Within r2SCAN+rVV10, HfCp(NMe2)3 adsorbed on bare Pt(111) (undissociated, 0.94 molecules/nm²) is found to have a shortest bond from adsorbate N to surface Pt of 2.13 Å, a largest change in Hf-N bond length on adsorption of 0.150 Å, a largest change in Hf-C bond length on adsorption of 0.092 Å and a largest change in C-N bond length on adsorption of 0.026 Å.